Relaxed structures from a DFT study of an O vacancy near the interface of SiO2 on Si(110)

They can include metastable forms and reference structures, such as a clean host or a free molecule. Learned potentials proposed many of the starting structures, and made any amorphous part.

A periodic cell (H6O72Si152, charge +1, net moment 1 μB), relaxed in HSE06:
230
Lattice="10.8886 0 0 0 11.5491 0 -0.1241 0.8352 31.0585" pbc="T T T"
Si 1.541 4.106 0.566
Si 1.516 0.334 0.659
Si 7.94 2.179 0.662
Si 2.879 6.063 0.703
Si 7.965 6.096 0.717
Si 1.45 7.913 0.718
Si 2.734 9.883 0.747
Si 2.924 2.212 0.802
Si 8.074 9.939 0.834
Si 6.641 0.228 0.853
Si 6.68 4.145 0.892
Si 6.693 8.052 0.912
Si 0.017 0.311 2.52
Si 9.513 2.213 2.461
Si 0.038 4.126 2.455
Si 9.534 6.05 2.495
Si -0.001 7.971 2.582
Si 9.552 9.922 2.639
Si 4.077 6.05 2.721
Si 3.999 9.899 2.728
Si 5.357 0.259 2.782
Si 4.067 2.215 2.816
Si 5.402 4.13 2.815
Si 5.377 8.007 2.812
Si 1.295 0.291 4.526
Si 8.188 2.205 4.467
Si 1.293 4.134 4.487
Si 8.19 6.051 4.48
Si 6.826 0.279 4.591
Si 2.637 2.213 4.631
Si 6.843 4.129 4.618
Si 2.653 6.052 4.571
Si 1.304 7.975 4.551
Si 6.834 7.979 4.62
Si 2.635 9.91 4.603
Si 8.184 9.908 4.567
Si 9.499 2.202 6.429
Si 10.847 4.131 6.429
Si 9.5 6.056 6.435
Si 5.424 0.283 6.483
Si 10.849 0.281 6.463
Si 4.059 2.208 6.497
Si 5.428 4.128 6.494
Si 4.059 6.049 6.466
Si 5.421 7.976 6.5
Si 10.853 7.975 6.479
Si 4.058 9.906 6.481
Si 9.507 9.903 6.497
Si 1.336 4.126 8.348
Si 8.122 6.055 8.347
Si 1.341 0.277 8.375
Si 6.77 0.278 8.404
Si 2.695 2.203 8.401
Si 8.128 2.203 8.354
Si 6.772 4.127 8.407
Si 2.699 6.049 8.385
Si 1.346 7.975 8.385
Si 6.764 7.976 8.422
Si 2.702 9.902 8.404
Si 8.123 9.9 8.397
Si 9.498 6.055 10.249
Si 4.047 2.198 10.317
Si 9.496 2.197 10.27
Si -0.038 4.128 10.26
Si 5.404 4.123 10.314
Si 4.05 6.05 10.311
Si -0.026 7.975 10.298
Si 5.405 7.976 10.343
Si 4.051 9.9 10.334
Si 9.501 9.895 10.299
Si -0.035 11.821 10.288
Si 5.407 11.824 10.319
Si 2.66 2.193 12.211
Si 8.13 2.192 12.191
Si 1.317 4.128 12.183
Si 6.779 4.123 12.211
Si 2.68 6.051 12.22
Si 8.131 6.053 12.156
Si 1.325 7.978 12.232
Si 8.143 9.894 12.217
Si 1.313 11.812 12.218
Si 6.78 11.81 12.224
Si 6.776 7.982 12.259
Si 2.683 9.901 12.253
Si 4.054 2.175 14.093
Si 9.502 2.184 14.098
Si -0.044 4.116 14.096
Si 5.387 4.107 14.105
Si 4.068 6.067 14.123
Si 9.492 6.056 14.053
Si 9.478 9.886 14.15
Si -0.042 11.807 14.143
Si 5.403 11.819 14.131
Si -0.039 7.974 14.152
Si 5.396 7.995 14.184
Si 4.024 9.903 14.198
Si 1.457 4.096 15.909
Si 8.035 6.054 15.877
Si 2.759 2.147 16.03
Si 8.175 2.191 16.027
Si 6.761 4.089 15.995
Si 2.697 6.064 16.019
Si 8.049 9.907 16.029
Si 1.288 7.965 16.105
Si 2.659 9.882 16.147
Si 1.316 11.839 16.07
Si 6.749 11.845 16.056
Si 6.682 7.981 16.163
Si 9.485 5.964 17.652
Si 0.137 4.208 17.77
Si 9.618 2.344 17.908
Si 5.407 4.076 17.92
Si 10.644 7.981 17.916
Si 9.41 9.995 17.906
Si 4.095 2.142 17.978
Si 3.986 5.941 17.974
Si 5.418 11.743 18
Si -0.045 11.845 18.003
Si 5.276 7.882 18.142
Si 3.958 9.92 18.148
O 8.515 5.559 18.937
H 3.195 2.197 19.167
O 8.65 2.81 19.187
O 0.912 4.375 19.227
O 6.341 4.101 19.296
O 8.559 10.126 19.326
O 3.098 5.84 19.359
O 0.872 11.641 19.357
O 6.347 11.594 19.363
O 3.083 10.208 19.532
Si 7.921 4.197 19.555
O 6.144 7.596 19.577
Si 1.808 5.326 20.176
Si 0.204 7.935 20.195
Si 7.447 10.825 20.244
Si 1.721 10.646 20.311
O 0.987 6.609 20.705
O 0.93 9.293 20.687
H 9.763 7.913 20.847
O 8.175 4.447 21.137
Si 6.192 8.125 21.076
O 6.806 9.601 21.132
O 8.048 11.918 21.271
O 2.225 4.5 21.489
O 1.927 11.399 21.715
O 4.771 8.089 21.818
O 7.18 7.071 22.101
O 4.699 3.981 22.232
Si 7.9 5.44 22.303
O 2.903 2.098 22.38
Si 3.123 3.684 22.515
O 6.562 2.189 22.605
Si 7.625 0.984 22.704
Si 1.983 0.901 22.934
O 9.183 6.239 22.928
Si 5.876 3.497 23.228
O 0.573 1.534 23.435
O 6.961 4.715 23.363
Si 4.541 8.311 23.411
O 8.463 9.092 23.4
O 8.896 1.54 23.492
Si 8.307 7.51 23.47
O 6.905 11.324 23.499
O 3.336 9.298 23.725
O 4.201 6.862 24.041
O 5.947 8.913 23.979
O 2.82 4.071 24.067
Si 7.215 9.905 24.154
O 2.649 11.726 24.225
Si 10.198 1.417 24.462
O 0.866 9.907 24.559
O 5.245 3.26 24.698
Si 2.443 10.206 24.735
H 0.466 9.098 24.875
O 7.965 7.096 24.974
Si 3.829 3.787 25.312
O 10.083 2.648 25.533
Si 3.678 6.693 25.574
O 2.086 6.999 25.687
O 7.627 10.137 25.684
O 10.388 7.194 25.998
O 9.053 4.958 26.146
O 4.022 5.202 26.081
Si 8.903 6.554 26.204
O 3.244 2.665 26.289
O 2.926 9.966 26.261
H 6.635 0.83 26.39
O 4.471 7.828 26.391
Si 9.46 3.506 26.751
Si 0.912 7.062 26.796
Si 6.785 10.985 26.804
O 5.355 10.286 26.921
Si 4.141 9.265 27.071
O 8.144 2.854 27.436
O 8.219 7.099 27.542
O 1.388 1.303 27.61
Si 2.67 2.273 27.74
O 0.984 5.784 27.732
O 1.095 8.338 27.744
O 10.506 3.655 27.975
O 7.525 10.871 28.224
O 9.891 12.037 28.395
O 2.204 3.621 28.503
O 9.74 9.442 28.511
O 3.788 1.499 28.612
Si 0.839 4.469 28.636
O 3.924 8.917 28.63
O 7.407 4.989 28.736
Si 7.467 3.393 28.813
Si 0.565 12.136 28.802
O 5.946 2.881 28.885
Si 7.45 6.579 28.867
O 5.942 7.162 28.908
Si 0.404 9.202 28.906
Si 8.963 10.805 28.911
O 1.148 10.636 28.976
Si 4.823 2.078 29.713
Si 4.786 8.011 29.67
O 8.315 2.947 30.126
O 0.698 1.353 30.217
O 0.59 4.852 30.179
O 8.315 6.994 30.173
O 3.762 7.027 30.444
O 0.494 8.525 30.359
O 8.841 10.86 30.509
O 5.551 0.915 30.56
O 4 3.034 30.718
O 5.53 9.006 30.689
H 3.551 10.717 30.664
H 5.608 5.05 30.81

A periodic cell (H6O72Si152), relaxed in HSE06:
230
Lattice="10.8886 0 0 0 11.5491 0 -0.1241 0.8352 31.0585" pbc="T T T"
Si 1.511 4.11 0.531
Si 1.491 0.329 0.638
Si 7.916 2.178 0.635
Si 2.85 6.071 0.674
Si 7.936 6.095 0.654
Si 1.422 7.917 0.707
Si 2.712 9.882 0.74
Si 6.613 0.228 0.84
Si 2.898 2.214 0.775
Si 8.043 9.938 0.814
Si 6.657 4.145 0.869
Si 6.664 8.048 0.872
Si 9.492 2.212 2.442
Si 0.02 4.127 2.437
Si 0 0.31 2.509
Si 9.505 6.048 2.459
Si 10.862 7.969 2.572
Si 9.527 9.921 2.622
Si 4.06 6.046 2.695
Si 3.986 9.895 2.718
Si 5.337 0.261 2.776
Si 4.043 2.217 2.798
Si 5.39 4.127 2.802
Si 5.366 8 2.79
Si 1.284 0.288 4.517
Si 8.177 2.203 4.458
Si 1.277 4.133 4.477
Si 8.18 6.046 4.468
Si 1.288 7.969 4.542
Si 6.81 0.278 4.585
Si 2.626 2.212 4.625
Si 6.828 4.126 4.612
Si 2.644 6.048 4.555
Si 6.821 7.974 4.605
Si 2.625 9.904 4.598
Si 8.171 9.906 4.559
Si 9.493 2.198 6.423
Si 10.843 4.128 6.429
Si 9.49 6.051 6.436
Si 5.417 0.278 6.484
Si 10.847 0.276 6.461
Si 4.051 2.205 6.497
Si 5.425 4.125 6.499
Si 4.051 6.044 6.457
Si 5.418 7.97 6.496
Si 10.848 7.969 6.481
Si 4.05 9.899 6.48
Si 9.5 9.898 6.492
Si 1.342 0.27 8.377
Si 6.768 0.271 8.406
Si 2.697 2.199 8.411
Si 8.129 2.196 8.354
Si 1.333 4.121 8.355
Si 6.772 4.121 8.418
Si 2.701 6.043 8.385
Si 8.127 6.048 8.368
Si 1.342 7.967 8.393
Si 6.765 7.969 8.423
Si 2.703 9.893 8.413
Si 8.126 9.893 8.401
Si 4.054 2.192 10.332
Si 9.501 2.189 10.27
Si -0.032 4.12 10.278
Si 5.416 4.117 10.338
Si 4.057 6.042 10.313
Si 9.499 6.047 10.286
Si -0.019 7.965 10.319
Si 4.056 9.888 10.347
Si 9.507 9.887 10.306
Si -0.025 11.813 10.296
Si 5.413 11.814 10.329
Si 5.418 7.967 10.353
Si 2.677 2.188 12.236
Si 8.142 2.183 12.194
Si 1.327 4.121 12.205
Si 6.79 4.115 12.247
Si 2.695 6.041 12.227
Si 8.149 6.042 12.219
Si 8.162 9.883 12.233
Si 1.331 11.803 12.227
Si 6.791 11.798 12.234
Si 1.333 7.963 12.259
Si 6.789 7.971 12.276
Si 2.697 9.886 12.277
Si 4.076 2.17 14.123
Si 9.524 2.177 14.09
Si -0.023 4.109 14.131
Si 9.498 6.043 14.145
Si 4.085 6.053 14.127
Si 5.419 11.805 14.147
Si 5.415 4.1 14.161
Si -0.016 7.954 14.199
Si 5.418 7.977 14.204
Si 4.039 9.884 14.228
Si 9.506 9.873 14.167
Si -0.018 11.801 14.152
Si 8.207 2.184 16.013
Si 1.477 4.085 15.951
Si 2.738 6.041 16.033
Si 8.068 6.034 16.017
Si 8.07 9.883 16.037
Si 2.796 2.149 16.072
Si 6.786 4.075 16.07
Si 1.349 11.831 16.075
Si 6.783 11.835 16.056
Si 1.307 7.936 16.164
Si 6.696 7.972 16.19
Si 2.671 9.87 16.182
Si 0.183 4.173 17.844
Si 9.499 5.902 17.839
Si 9.648 2.304 17.892
Si 9.427 9.941 17.92
Si 4.148 2.162 18.023
Si 4.063 5.952 17.974
Si 10.673 7.935 18.003
Si -0.047 11.8 17.974
Si 5.455 11.757 18.001
Si 5.505 4.08 18.06
Si 5.286 7.924 18.169
Si 3.968 9.96 18.185
O 8.619 2.698 19.117
H 3.231 2.164 19.2
O 8.656 5.444 19.191
O 1 4.325 19.283
O 3.102 5.916 19.304
O 8.585 10.103 19.33
O 0.839 11.59 19.339
O 6.413 11.614 19.33
O 6.434 4.088 19.435
O 6.133 7.637 19.571
O 3.112 10.314 19.567
Si 8.023 4.061 19.761
Si 1.906 5.319 20.192
Si 7.46 10.802 20.244
Si 0.282 7.913 20.287
Si 1.721 10.678 20.34
O 1.048 9.267 20.738
O 1.053 6.561 20.768
H 9.857 7.91 20.959
Si 6.201 8.109 21.111
O 6.775 9.619 21.105
O 8.429 3.958 21.307
O 8.065 11.882 21.279
O 2.495 4.504 21.441
O 1.792 11.524 21.707
O 4.721 8.178 21.778
O 7.086 7.09 22.037
O 3.036 2.088 22.36
O 4.936 3.907 22.354
Si 3.335 3.666 22.506
Si 7.679 0.775 22.783
O 6.489 1.863 22.837
Si 8.808 4.342 22.83
Si 1.9 1.069 22.891
O 9.24 5.931 22.908
O 0.576 1.97 23.231
Si 8.165 7.112 23.267
Si 6.038 3.307 23.393
Si 4.505 8.377 23.371
O 8.519 8.705 23.426
O 8.982 1.344 23.514
O 7.357 4.219 23.592
O 7.156 11.037 23.563
O 3.391 9.487 23.698
Si 10.049 2.516 23.826
O 2.909 4.061 24.026
O 4.014 6.95 23.974
O 5.929 8.814 24.008
Si 7.35 9.578 24.176
O 2.371 11.846 24.238
H 0.596 8.892 24.468
O 0.843 9.815 24.498
Si 2.375 10.286 24.683
O 5.287 3.239 24.835
O 7.808 6.782 24.835
Si 3.852 3.811 25.326
O 10.075 2.686 25.459
Si 3.554 6.73 25.511
O 1.95 6.971 25.634
O 7.68 9.802 25.742
O 3.973 5.262 26.042
O 10.253 7.191 25.964
Si 8.774 6.511 26.107
O 9.045 4.93 26.186
O 2.873 10.076 26.223
H 6.835 12.182 26.174
O 3.195 2.72 26.3
O 4.318 7.863 26.354
Si 9.451 3.474 26.73
Si 0.778 7.054 26.744
Si 6.845 10.821 26.706
O 5.344 10.282 26.833
Si 4.078 9.324 27.007
O 8.134 2.816 27.418
O 8.073 7.082 27.439
O 1.358 1.311 27.613
Si 2.629 2.293 27.737
O 0.862 5.768 27.688
O 1.031 8.307 27.715
O 10.492 3.576 27.967
O 7.49 10.817 28.189
O 9.857 12.01 28.372
O 2.168 3.638 28.517
O 9.699 9.412 28.526
O 3.744 1.509 28.609
Si 0.784 4.464 28.61
O 3.902 8.988 28.585
O 7.35 4.971 28.707
Si 7.446 3.375 28.778
Si 7.372 6.568 28.794
Si 0.53 12.119 28.779
O 5.93 2.849 28.868
O 5.864 7.15 28.876
Si 0.37 9.183 28.882
O 1.115 10.618 28.948
Si 8.922 10.783 28.886
Si 4.733 8.046 29.614
Si 4.797 2.069 29.697
O 8.293 2.95 30.104
O 8.25 6.991 30.101
O 0.653 1.321 30.209
O 0.54 4.861 30.159
O 0.48 8.52 30.346
O 3.696 7.075 30.398
O 8.795 10.874 30.486
O 5.511 0.906 30.559
O 3.99 3.036 30.711
O 5.499 9.009 30.656
H 3.528 10.709 30.656
H 5.565 5.047 30.803

A periodic cell (H12O145Si304, charge +2), relaxed in HSE06:
461
Lattice="10.8886 11.5491 0 -10.8886 11.5491 0 -0.1241 0.8352 31.0585" pbc="T T T"
Si 1.528 4.099 0.546
Si 1.547 15.649 0.587
Si 2.875 6.047 0.691
Si -2.922 6.089 0.664
Si 1.45 7.902 0.694
Si -8.158 9.874 0.746
Si 2.738 9.868 0.744
Si -9.38 11.871 0.657
Si 1.517 11.864 0.654
Si -2.954 13.714 0.669
Si 7.936 13.717 0.664
Si -2.926 17.628 0.714
Si 2.881 17.605 0.715
Si 1.448 19.452 0.725
Si -2.815 9.94 0.826
Si 8.069 9.921 0.838
Si 2.92 13.744 0.811
Si -7.976 13.755 0.793
Si -4.189 8.043 0.883
Si 6.689 8.034 0.904
Si -4.26 11.768 0.859
Si 6.64 11.763 0.859
Si -4.211 15.682 0.895
Si 6.68 15.689 0.877
Si 0.033 4.121 2.444
Si 0.015 0.302 2.523
Si -1.377 2.205 2.46
Si -1.363 6.042 2.468
Si 0.015 11.846 2.515
Si -1.374 13.751 2.462
Si 0.036 15.667 2.464
Si -1.356 17.591 2.495
Si -0.001 7.959 2.564
Si -1.34 9.909 2.635
Si -0.001 19.512 2.587
Si -1.338 21.461 2.642
Si 4.069 6.039 2.715
Si -6.888 9.886 2.725
Si 4 9.885 2.727
Si 4.087 17.594 2.725
Si -5.497 8.001 2.798
Si 5.375 7.991 2.806
Si -5.541 11.801 2.786
Si 5.356 11.796 2.787
Si -6.832 13.755 2.81
Si 4.073 13.756 2.819
Si -5.494 15.668 2.813
Si 5.412 15.673 2.809
Si 1.287 4.127 4.481
Si -2.696 6.045 4.47
Si 1.3 7.965 4.542
Si -9.592 11.83 4.526
Si 1.299 11.832 4.522
Si -2.701 13.747 4.467
Si 8.189 13.747 4.467
Si 1.298 15.676 4.493
Si -2.7 17.592 4.481
Si 2.65 6.044 4.568
Si -4.052 7.973 4.616
Si 6.832 7.971 4.617
Si -8.25 9.899 4.603
Si -2.703 9.901 4.567
Si 2.634 9.898 4.601
Si 8.184 9.9 4.57
Si -4.063 11.821 4.589
Si 6.827 11.82 4.594
Si -8.257 13.756 4.629
Si 2.641 13.754 4.633
Si -4.048 15.671 4.614
Si 6.846 15.673 4.618
Si 2.66 17.595 4.573
Si 1.306 19.515 4.555
Si -1.388 2.195 6.428
Si -0.042 4.126 6.427
Si -1.389 6.051 6.434
Si -1.385 13.746 6.429
Si -0.037 15.675 6.434
Si -1.386 17.599 6.437
Si -0.037 0.273 6.464
Si 4.058 6.043 6.463
Si -5.463 7.971 6.5
Si -0.035 7.969 6.476
Si 5.422 7.969 6.499
Si -6.827 9.9 6.481
Si -1.379 9.898 6.497
Si 4.058 9.899 6.481
Si -5.463 11.827 6.483
Si -0.034 11.825 6.462
Si 5.425 11.825 6.487
Si -6.83 13.752 6.494
Si 4.063 13.752 6.502
Si -5.46 15.671 6.493
Si 5.433 15.673 6.498
Si 4.063 17.593 6.469
Si -0.033 19.517 6.483
Si -1.38 21.444 6.499
Si 1.336 4.123 8.348
Si 2.7 6.045 8.383
Si -2.761 6.051 8.356
Si -4.118 7.974 8.424
Si 1.346 7.971 8.386
Si 6.768 7.971 8.422
Si -8.183 9.898 8.405
Si -2.76 9.897 8.399
Si 2.703 9.896 8.406
Si 8.127 9.894 8.4
Si -9.545 11.821 8.376
Si -4.114 11.824 8.402
Si 1.346 11.823 8.378
Si 6.773 11.821 8.407
Si -8.193 13.749 8.4
Si -2.755 13.747 8.355
Si 2.701 13.748 8.408
Si 8.131 13.746 8.353
Si -4.112 15.671 8.405
Si 1.341 15.672 8.355
Si 6.777 15.672 8.414
Si -2.761 17.599 8.353
Si 2.705 17.595 8.388
Si 1.35 19.52 8.389
Si -1.389 2.194 10.268
Si -0.037 4.126 10.264
Si 4.053 6.047 10.309
Si -1.39 6.054 10.267
Si -5.475 7.975 10.347
Si -0.023 7.973 10.306
Si 5.411 7.971 10.344
Si -6.832 9.898 10.335
Si -1.382 9.895 10.303
Si 4.054 9.895 10.337
Si -10.92 11.818 10.29
Si -5.477 11.823 10.317
Si -0.027 11.819 10.295
Si 5.411 11.818 10.324
Si -6.839 13.746 10.316
Si -1.385 13.745 10.273
Si 4.055 13.745 10.326
Si -5.48 15.67 10.312
Si -0.03 15.674 10.27
Si 5.412 15.671 10.326
Si -1.384 17.602 10.257
Si 4.059 17.598 10.312
Si -0.019 19.521 10.305
Si -1.383 21.44 10.302
Si 1.318 4.13 12.188
Si -2.754 6.055 12.186
Si 2.683 6.05 12.218
Si 1.326 7.975 12.243
Si -2.737 9.897 12.223
Si 8.149 9.89 12.221
Si -9.569 11.81 12.22
Si -4.103 11.812 12.22
Si 1.325 11.812 12.226
Si 6.784 11.806 12.23
Si -8.227 13.743 12.21
Si -2.749 13.742 12.195
Si 2.675 13.741 12.225
Si 8.131 13.74 12.186
Si -4.104 15.672 12.209
Si 1.331 15.676 12.193
Si 6.784 15.673 12.228
Si -2.748 17.6 12.168
Si 2.693 17.599 12.223
Si 1.336 19.524 12.237
Si -4.107 7.985 12.266
Si 6.782 7.978 12.261
Si -8.197 9.9 12.256
Si 2.689 9.896 12.259
Si -1.382 2.187 14.084
Si -0.049 4.123 14.1
Si -1.406 6.06 14.1
Si 4.067 6.067 14.121
Si -5.48 11.822 14.124
Si 5.413 11.816 14.144
Si -6.834 13.727 14.092
Si -1.369 13.737 14.098
Si 4.07 13.728 14.111
Si -5.499 15.658 14.1
Si -0.024 15.666 14.111
Si 5.405 15.66 14.135
Si -1.38 17.604 14.065
Si 4.084 17.617 14.122
Si -0.041 23.358 14.141
Si -5.479 7.997 14.195
Si -0.04 7.974 14.168
Si 5.404 7.988 14.187
Si -6.856 9.904 14.202
Si -1.401 9.891 14.158
Si 4.032 9.899 14.204
Si -0.027 11.81 14.154
Si -0.022 19.521 14.163
Si -1.398 21.43 14.151
Si 1.438 4.102 15.919
Si 1.479 15.65 15.931
Si -2.827 17.595 15.9
Si -2.841 6.059 15.958
Si 2.682 6.067 16.009
Si -2.83 9.908 16.036
Si 8.065 9.899 16.03
Si -4.127 11.85 16.039
Si -8.148 13.707 16.018
Si -2.697 13.741 16.024
Si 8.193 13.747 16.013
Si -4.112 15.637 15.981
Si 6.773 15.641 16.038
Si 2.729 17.614 16.025
Si 1.272 7.967 16.131
Si -8.228 9.901 16.148
Si -9.581 11.841 16.071
Si 1.335 11.845 16.084
Si 6.776 11.846 16.057
Si 2.784 13.705 16.055
Si 1.312 19.511 16.116
Si -4.204 7.99 16.184
Si 6.702 7.972 16.161
Si 2.659 9.878 16.15
Si -1.379 17.497 17.685
Si 0.142 4.205 17.805
Si -1.413 5.95 17.767
Si 0.171 15.745 17.808
Si -1.271 2.337 17.903
Si 3.991 5.949 17.943
Si -1.483 9.991 17.929
Si -1.251 13.886 17.91
Si -5.482 15.632 17.886
Si -0.219 19.513 17.933
Si -1.468 21.519 17.913
Si -0.242 7.979 17.973
Si -5.467 11.787 17.971
Si -0.037 11.832 18.01
Si 5.446 11.751 18
Si -6.807 13.713 17.952
Si 4.132 13.708 18.004
Si 5.457 15.643 17.998
Si 4.033 17.519 17.975
Si -0.056 23.385 18.006
Si 5.281 7.88 18.122
Si 3.983 9.931 18.13
Si -6.933 9.966 18.147
Si -5.619 7.943 18.161
O -2.345 17.096 18.982
O -2.312 5.516 19.087
O 8.599 14.309 19.135
O 0.95 4.368 19.247
H 3.223 13.722 19.188
H -7.689 13.763 19.155
O -2.229 14.347 19.187
O 3.123 5.857 19.34
O 8.56 10.08 19.331
O -2.349 10.155 19.336
O -4.5 11.723 19.312
O -4.546 15.647 19.263
O 0.961 15.889 19.267
O 3.094 17.448 19.327
O -10.052 11.626 19.375
O 0.876 11.633 19.377
O 6.361 11.569 19.37
O 6.372 15.668 19.379
O 3.121 10.232 19.526
O -7.801 10.279 19.532
Si -2.973 15.726 19.545
O 6.115 7.554 19.574
O -4.798 7.736 19.597
Si -2.932 4.145 19.684
Si 1.851 5.333 20.178
Si 7.448 10.78 20.246
Si -3.471 10.888 20.218
Si 1.864 16.876 20.181
Si 0.239 19.456 20.213
Si 0.248 7.95 20.251
Si -9.174 10.649 20.321
Si 1.763 10.655 20.307
O 1.04 6.613 20.727
O 1.009 9.303 20.742
O 0.995 18.114 20.741
O 0.984 20.808 20.686
H -1.066 7.95 20.92
H -1.089 19.453 20.871
Si 6.159 8.089 21.067
Si -4.767 8.241 21.122
O 6.784 9.555 21.121
O -4.194 9.758 21.119
O -2.774 15.928 21.148
O -2.595 4.167 21.24
O 8.048 11.84 21.306
O -2.829 11.978 21.25
O 2.323 4.509 21.475
O 2.395 16.064 21.47
O -9.025 11.395 21.738
O 1.996 11.461 21.698
O 4.744 8.057 21.823
O -6.246 8.291 21.793
O -3.904 7.268 22.108
O -3.739 18.573 22.095
O 3.103 13.692 22.34
O -6.125 15.429 22.263
O 4.898 15.617 22.33
Si -3.025 16.963 22.285
O -7.991 13.619 22.353
Si -7.723 15.193 22.504
Si 3.32 15.295 22.51
Si -2.183 4.62 22.708
Si 7.589 12.416 22.743
Si -3.2 12.469 22.723
O 6.532 13.619 22.654
O -1.715 6.177 22.812
O -4.21 13.702 22.8
Si -8.953 12.464 22.936
Si 2.228 12.484 22.896
O -1.717 17.745 22.887
O -0.985 3.697 23.243
Si -2.784 7.302 23.292
Si -4.977 15.018 23.315
Si 6.042 15.007 23.316
O 0.543 1.583 23.412
Si 4.5 8.261 23.416
Si -6.423 8.405 23.395
O -1.802 13.004 23.424
O -3.9 16.246 23.408
O -2.459 20.59 23.393
O -2.456 8.9 23.464
O 6.813 11.216 23.494
O 0.813 13.173 23.509
Si -2.584 19.012 23.452
O -3.563 4.406 23.554
O -3.742 11.267 23.598
O 8.865 12.84 23.606
O 3.294 9.263 23.729
O -7.685 9.306 23.779
Si -0.792 2.266 23.977
O 4.124 6.816 24.031
O 5.911 8.82 24.011
O -5.062 9.055 24.015
O 4.183 18.473 24.008
O 2.841 4.026 24.052
O 2.901 15.611 24.052
Si -3.629 9.774 24.197
Si 7.175 9.824 24.169
O -8.308 11.765 24.248
O 2.836 11.755 24.197
Si -0.542 13.404 24.22
O 0.875 10.168 24.546
H 0.4 9.341 24.645
Si 2.486 10.254 24.726
O 0.776 21.543 24.686
Si -8.521 10.254 24.79
O -5.628 14.829 24.777
O 5.31 14.796 24.755
O -3.061 6.883 24.85
O -2.907 18.582 24.958
H 0.384 20.717 24.965
Si -7.082 15.319 25.334
Si 3.898 15.357 25.322
Si 3.696 18.278 25.543
O -0.83 2.526 25.577
Si 3.579 6.67 25.56
O 1.99 6.981 25.637
O -0.752 14.136 25.579
O 7.614 10.064 25.688
O 2.091 18.526 25.686
O -3.264 9.996 25.752
O -0.608 7.157 25.936
O -0.49 18.72 25.989
O -1.846 4.891 26.127
O 3.934 5.193 26.099
Si -2.093 6.486 26.095
O -1.778 16.463 26.117
O 4.07 16.791 26.055
Si -1.965 18.075 26.193
O -7.988 10.021 26.303
O 2.913 9.99 26.258
H -4.194 12.305 26.295
O -7.665 14.184 26.293
O 3.253 14.255 26.295
O 4.378 7.806 26.371
O -6.438 7.87 26.381
H 6.638 12.323 26.379
Si 0.797 7.04 26.734
Si -1.447 3.452 26.755
Si -4.096 10.934 26.8
Si 6.782 10.933 26.801
Si -1.42 15.057 26.817
Si 0.926 18.597 26.793
O 5.347 10.235 26.909
O -5.552 10.314 26.979
Si 4.111 9.244 27.067
Si -6.772 9.292 27.085
O -2.763 7.048 27.447
O -2.733 14.376 27.438
O 8.125 14.36 27.448
O -2.66 18.593 27.529
O -9.523 12.838 27.623
O 1.402 12.858 27.586
O 0.906 5.768 27.685
O 1.012 8.319 27.68
Si -8.248 13.81 27.745
Si 2.689 13.825 27.739
O 0.968 17.305 27.718
O 1.092 19.863 27.751
O -0.402 3.608 27.98
O -0.356 15.17 28.001
O 7.512 10.817 28.225
O -3.366 10.92 28.233
O -0.978 12.037 28.363
O 9.871 12.005 28.399
O 2.183 3.627 28.481
O -1.18 9.449 28.525
O 2.221 15.163 28.52
O -1.155 20.956 28.517
Si 0.807 4.464 28.612
O -6.996 8.905 28.636
O 3.905 8.894 28.626
O -7.131 13.04 28.624
O 3.791 13.03 28.608
O -3.496 4.965 28.735
Si 0.865 16.016 28.658
O -3.493 16.507 28.703
Si -3.47 6.56 28.813
Si -10.346 12.116 28.807
Si 0.586 12.119 28.778
Si -3.443 14.914 28.818
Si 7.459 14.92 28.817
O -4.982 7.136 28.891
Si 0.38 9.185 28.872
O 1.151 10.611 28.918
Si -1.928 10.83 28.913
Si 8.952 10.77 28.914
O -4.957 14.396 28.864
O 5.936 14.413 28.896
Si -3.449 18.099 28.855
O -4.952 18.694 28.879
Si 0.399 20.73 28.914
O 1.132 22.167 28.984
Si -6.121 7.996 29.66
Si 4.782 7.989 29.658
Si -6.085 13.612 29.714
Si 4.82 13.606 29.722
O -2.594 6.997 30.112
O -2.587 14.479 30.123
O 8.31 14.478 30.129
O 0.58 4.858 30.158
O -10.215 12.882 30.223
O 0.723 12.875 30.195
O 0.599 16.403 30.191
O -2.586 18.506 30.162
O 0.506 8.515 30.326
O 3.769 7.002 30.438
O 3.751 18.564 30.448
O 0.494 20.05 30.365
O 8.831 10.83 30.51
O -2.035 10.915 30.51
O 5.546 12.442 30.567
O -5.351 12.457 30.565
O -5.363 8.993 30.67
O 5.536 8.983 30.671
H -7.343 10.706 30.661
H 3.554 10.711 30.658
O -6.892 14.586 30.713
O 3.989 14.559 30.72
H -5.269 16.583 30.799
H 5.593 16.572 30.807
